organosilicate glass (SiCOH) with CH3/Si = 2/3 (Si27C18O45H54 model), reaction Si-O + H2S → Si-SH + H-O of one molecule with one Si-O bond, at one 1.62 Å bond picked as typical, with the attacked Si bonded to 3 O and 1 C, and the leaving O to 2 Si at an angle of 150° to the bond by r²SCAN on r²SCAN+rVV10 geometries (remark: not checked against measurements; the glass is a bond-switching model) -> pre-reactive complex energy relative to the separated reactants (free molecule and empty glass) -0.08 eV
zinc-blende SiGe, interstitial carbon, an ordered alloy, charge -1, spin 1/2, about Cs symmetry, nucleus: Si with 1 C at 1.78 Å and 3 Ge at 2.37 to 2.51 Å, 2.79 Å from the atom with the most spin by r²SCAN on HSE06 geometries (remark: the isotropic part lacks core polarization) -> isotropic HFCC of ²⁹Si -46.1 MHz, ²⁹Si dipolar hyperfine coupling T (A∥ = a_iso + 2T) -1.15 MHz
alpha-germanium, gallium hopping between interstitial positions, path: the lowest for long-range travel, charge +1 by hybrid DFT (HSE06) (remark: the same calculation in r2SCAN missed its lab check) -> ΔP_min, lowest principal value of the transition-state elastic dipole tensor less the orientational average of the ground-state one (P > 0 for expansion) -6.4 eV, intermediate principal value of the saddle-point elastic dipole tensor relative to the orientation-averaged ground state (positive = expansive) 6.2 eV, highest principal value of the activation elastic dipole tensor (saddle point minus orientation-averaged ground state, positive for expansion) 6.2 eV
gas-phase negative ion formation via e⁻ + TaCl2Br3 → TaCl2Br2⁻ + Br by ωB97M-V//ωB97X-D3(BJ) (remark: not checked against measurements; far from the other functionals) -> thermochemical reaction threshold ΔE(0 K) 0.60 eV
Ru(0001) slab with an ordered (2×2) overlayer of O adatoms in threefold hcp positions (¼ monolayer), surface Ru atom (bonded to H, O and 9 Ru, and to C of the adsorbate; 1.0 Å below the adsorbate-free surface's top heavy atom) beside the adsorbed product of the step RuCp2 → C10H9Ru* + H* (RuCp2 dissociates at a C-H bond of a ring), coverage 0.99 per nm² by r²SCAN ΔSCF on r²SCAN+rVV10 geometries (remark: its lab check passed, but had no case like this; the product may have lower forms) -> Ru 3d5/2 binding energy (referenced to the Fermi level, calibrated to one measured line) 280.24 eV, EB(Ru 3d5/2) − EB(substrate Ru 3d5/2) 0.25 eV, initial-state component of the Ru 3d5/2 binding energy shift with respect to the substrate line 0.24 eV, core-hole screening contribution to the Ru 3d5/2 BE shift relative to the substrate signal 0.01 eV
Zn and Ta co-doped wurtzite GaN (33.3% and 16.7% of cation sites, respectively), stress-free, one quasi-random Ga24Zn16Ta8N48 cell by DFT (LDA) (remark: not checked against measurements) -> static dielectric constant in the c-plane, strain-clamped 11.89, c-axis static dielectric constant, strain-clamped 14.92
O_i in amorphous InGaZnO4 with a low mass density of 5.24 g/cm³, at a site where it rests at charge 0 as a peroxide ion, with O bonded to Ga at 1.93 Å, Zn at 2.25 Å, In at 2.48 Å, and O bonded to Zn at 2.11 Å, In at 2.15 Å, Zn at 2.38 Å by HSE06 (relaxed in HSE06) (remark: a learned potential made the glass; not checked against measurements, and a related check on crystals missed; one site in one model) -> ε(0/2−) − Ev 1.54 eV
a-Ta2O5 (4.7 OH/nm²), MoCl5 adsorbed on a full inhibitor layer of acetic acid (bound by AcOH + OH* → C2H3O2* + H2O; 3.9 per nm²), 1.27 nm² cell by rev-vdW-DF2//r²SCAN+rVV10 (remark: not checked against measurements; one patch of a glass that a learned potential made; the slab has a lower form) -> molecular E_ads, negative for exothermic adsorption -1.26 eV
Ni-for-Al substitution at the CSL interface of NiAl(110) and WC-type TaN(0001) (Ta-terminated), one antisite atom per 1.51 nm², matched at 13:20 surface cells, rotated by 16.1°, TaN strained by 1.5% and -0.6% by RPBE (remark: not checked against measurements; an idealized interface, with no sites tried inside the TaN) -> solute segregation energy to the energetically preferred site from a substitutional site in bulk NiAl (negative if bound) -0.80 eV
Si(100)(2×1) with two H atoms per dimer (one on each Si), etch step F2(g) → F (on a further Si and a further Si) + F (on a further Si), with the surface's Si-Si and Si-Si parted (the first reaction of F2 near the Si-O back bond of (*O)2(*SiH)SiH; O inserted in two of its back bonds), 1.18 nm² cell by r²SCAN+rVV10 (remark: this method missed its lab check on barriers; another bond may react more easily; no saddle was found) -> ΔE‡ relative to the initial state of the path 0.00 eV
TaN(001)/a-Al2O3/TaN(001) (+4.8 O/nm²), added Al atom (bonded to 1 O at 1.76 Å and 3 N at 1.83 to 2.00 Å; 0.3 Å outside the electrode's outer plane) at Al on Ta's site (0.3 Å outside the electrode's outer plane) in a stack by r²SCAN ΔSCF (remark: atoms' shifts narrowly missed their lab check; one small model of the interface; the stack has a lower, rebuilt form; the shift's zero is unsure by a few tenths of an eV; the frozen core made Al's shifts 12% off in test molecules) -> Al 2p core-level shift (CLS) referenced to the average binding energy 3 to 5.5 Å from the metal in amorphous Al2O3 with the defect absent -1.03 eV
HfO2 (Pca2₁), (011) film at 0% biaxial strain by DFT-PBEsol (remark: not checked against measurements) -> average low-frequency dielectric constant at constant strain 22.3, static relative permittivity εr along the film normal at constant strain 23.4, mean electronic dielectric constant 5.14, long-axis (a) static dielectric constant, strain-clamped 19.9, constant-strain static dielectric constant, b-axis component 24.7, static k value along the polar c axis at fixed strain 22.2
B20 CoSi(001) / 7 atomic planes of N-terminated rock-salt TiN(111) / B20 CoSi(001) junction, listed from the bottom up, matched at 5:12:5 surface cells, strained by up to 2.4%, each crystal's close-packed rows turned from the last one's by 7° then 7° by r²SCAN + Landauer transport (remark: this method missed its lab check on sharp joins of pure metals; an idealized interface; may not be converged; sensitive to the cell, as the crystal has few channels) -> specific resistance of the spin-up channel 117 fΩ m², spin-resolved specific resistance (spin down) 209 fΩ m²
hydroxylated (0001) surface of α-Al2O3 with a bridging OH density of 15.3 nm⁻², F atom (bonded to Hf) of intact adsorbed HfF4, coverage 0.73 per nm² by HSE06 ΔSCF on r²SCAN+rVV10 geometries (remark: not checked against measurements) -> F 1s XPS chemical shift referenced to the F atom bonded to Hf in the free HfF4 molecule -5.18 eV
phosphosilicate glass (P/Si molar ratio 0.125, simulated as Si32P4O74), reaction P-O + H2O → P-OH + H-O of one molecule with one P-O bond, lowest found in a search over such bonds by PBE0-D3(BJ) on r²SCAN+rVV10 geometries (remark: barely checked against measurements; the glass is a bond-switching model; probably about 0.2 eV too low, to judge by coupled cluster on molecules; a higher saddle may lie on the way; the H passes by way of another atom) -> reaction barrier measured from the free molecule and the empty glass 0.84 eV
monoclinic (P21/c) Hf0.5Zr0.5O2 with Mg on 6.25% of the cation sites and compensating vacancies on 3.12% of the O sites, clamped to the polar phase's (111) plane at +2% biaxial strain, in its own lowest orientation, one quasi-random Hf15Zr15Mg2O62 cell by r²SCAN+rVV10 -> ECN of Mg 5.7, average bond length of Mg 2.107 Å, ECN of Hf 6.6, average bond length of Hf 2.117 Å, ECN of Zr 6.6, average bond length of Zr 2.136 Å
isolated neutral Cr–Tl atom pair, lowest electronic state found, head-on collision, by centre-of-mass energy by scalar-relativistic r²SCAN (remark: not checked against measurements) -> closest-approach distance at 300 eV 0.887 Å, closest-approach distance at 1000 eV 0.654 Å, closest-approach distance at 3000 eV 0.4706 Å
gaseous OF, name: oxygen monofluoride by binary-encounter-Bethe (BEB) theory on Hartree-Fock orbitals with an ωB97M-V threshold (remark: not checked against measurements) -> electron-impact TICS at 200 eV 2.27 Å², electron-impact TICS at 500 eV 1.53 Å², electron-impact TICS at 1000 eV 0.985 Å²
wurtzite aluminium nitride in P6_3mc, no. 186, lithium-on-aluminum substitution, neutral, 2 unpaired electrons, 1e20 defects/cm³, averaged over directions by r²SCAN + T-matrix and Boltzmann transport (remark: this method missed its lab check; leaves out scattering by the defect's spin or reorientation; the change in the bonds probably reaches beyond the atoms calculated; rough, as its electronic state depends on the k-points) -> 300 K lattice thermal conductivity with phonon MFPs boundary-limited to 20 nm 26.1 W/m·K, 300 K lattice thermal conductivity with phonon MFPs boundary-limited to 100 nm 50.3 W/m·K, 300 K lattice thermal conductivity with phonon MFPs boundary-limited to 1000 nm 84.2 W/m·K
alpha-MoSi2 in I4/mmm, Si on Mo's site by DFT (r2SCAN) (remark: not checked against measurements) -> relaxation volume 3.6 Å^3, dE_f/dε for biaxial strain in the (001) plane, tension positive -201 meV/%, ∂E_form/∂ε for [100] uniaxial loading with free lateral relaxation, tensile strain positive -77 meV/%
(110)Si/SiO2 structure, Si atom (bonded to 1 H at 1.47 Å, 2 O at 1.62 to 1.63 Å and 1 Si at 2.34 Å; 1.4 Å into the amorphous SiO2 from the interface) in a stack by PBEsol ΔSCF on HSE06 geometries (remark: atoms' shifts narrowly missed their lab check; one small model of the interface; the frozen core made Si's shifts 12% too large in test molecules; includes this model's interface dipole) -> Si 2p binding energy shift relative to the average inside the Si layer 1.74 eV, Si 2p BE shift due to initial-state effects, relative to the average BE inside the Si 0.55 eV, Si 2p final-state shift vs. the mean BE inside the Si layer 1.19 eV
a free-standing (111) film of 3 cation layers cut from polar orthorhombic (Pca21) Hf0.5Zr0.5O2, polar axis c, Hf and Zr in alternate planes, in-plane lattice relaxed, with areas as cut, bare by HSE06 on r²SCAN+rVV10 geometries (remark: not checked against measurements) -> total energy of the corresponding bulk phase relative to the bulk m-phase (P21/c) 66.5 meV per cation, vacuum level step across the film (positive-polarization side minus negative-polarization side) -1.28 eV
Be-substituted rocksalt MgO (2 Be_Mg per 16-f.u. cell), one quasi-random cell, (111) film clamped to the lattice of VN, space group P1, pseudocubic axes a ≤ b ≤ c by r²SCAN+rVV10 (remark: this method missed its lab check; r2SCAN+rVV10 missed a lab check of how strain shifts anatase's soft mode) -> soft-mode frequency ωs in the a direction 410 cm-1, soft TO mode frequency for E ∥ b 486 cm-1, soft-mode frequency (E ∥ c) 410 cm-1, a-axis soft-mode contribution normalized to the a-axis ionic dielectric constant 0.12, proportion of the ionic dielectric response along b arising from the soft phonon 0.13, soft-mode dielectric strength normalised to the sum over all polar phonons (E ∥ c) 0.12
4H-SiC in P63mc, In on C's site, on the 2b site with 4 Si neighbours at a mean 1.88 Å, with the pure elements as reservoirs by hybrid DFT (HSE06) (remark: not checked against measurements) -> formation energy (charge 0, Fermi level at VBM) 9.86 eV, formation energy (charge -1, Fermi level at VBM) 11.90 eV
clean TiN(100), reaction WCl5 → WCl4* + Cl* at a full inhibitor layer of acetic acid (bound by AcOH → C2H3O2* + ½ H2; 5.6 per nm²), 1.78 nm² cell by r²SCAN+rVV10 (remark: not checked against measurements; a higher saddle may lie on the way) -> ETS relative to the separated reactants 1.41 eV, ETS(inhibited) − ETS(uninhibited), each at its best site 6.30 eV
single Sc atom on freestanding graphene containing a 21.8° tilt grain boundary composed of 5-7 rings, where it lands by r²SCAN+rVV10 -> electrons lost by Sc according to Bader charge analysis 1.34 e, nearest-neighbor Sc–C distance 2.30 Å
gas-phase dissociative electron attachment e⁻ + Ta(NEt)F3 → Ta(NEt)F2 + F⁻ by ωB97M-V//ωB97X-D3(BJ) (remark: not checked against measurements) -> thermochemical reaction threshold ΔE(0 K) 3.14 eV
gas-phase reaction Si(OMe)3(OPh) → Si(OMe)3 + OPh by a collision-limit estimate on PBE0-D3(BJ) (remark: not checked against measurements) -> upper limit of log10 k∞ (k∞ in s⁻¹) at 200 °C -27.0, upper limit of log10 k∞ (k∞ in s⁻¹) at 300 °C -18.8, upper limit of log10 k∞ (k∞ in s⁻¹) at 400 °C -13.0
gas-phase reaction BMe3(NH3) → BMe3 + NH3 by r²SCAN-D4//PBE0-D3(BJ) (remark: this method missed its lab check) -> ΔH_diss(298 K) of the bond 56.7 kJ mol⁻¹
amorphous In-Ga-O with In:Ga = 1:1, O atom (bonded to 1 In and 2 Ga; 3.48 Å from the defect) at an O vacancy (charge 0; the missing O was bonded to 1 In and 2 Ga; nearest metals Ga at 1.7 Å, Ga at 1.7 Å, In at 2.5 Å, In at 2.9 Å and Ga at 3.2 Å) by HSE06 on r²SCAN geometries (remark: such values missed their lab check; a learned potential made the glass) -> NQCC C_Q for ¹⁷O 4.05 MHz
additional Al adatom on Ir(111) already carrying 11.6 Al atoms/nm², 1.03 nm² cell by rev-vdW-DF2 (remark: this method missed its lab check on clean surfaces; the surface itself rearranges; the layer rearranges into a higher form than its reference, and a lower one may exist; the search may have missed a lower arrangement of the layer) -> formation energy relative to Al(s) -0.37 eV, ΔΔE_ads vs. clean surface (positive = weaker binding) 0.88 eV
perovskite-type PbTiO3, (001) film at +2% biaxial strain, space group Amm2, pseudocubic axes a ≤ b, single domain at 0 K and fixed strain by DFT (LDA) (remark: the same calculation in r2SCAN+rVV10 missed its lab check; the cell is polar, so this may be a frozen ferroelectric's response) -> ΔD/(ε0 ΔE) normal to the film between E = ±1 MV/cm 149, induced OOP polarization at a bias field of 1 MV/cm 13.06 μC/cm2, electrostatic energy density stored at 1 MV/cm along the film normal 6.38 J/cm³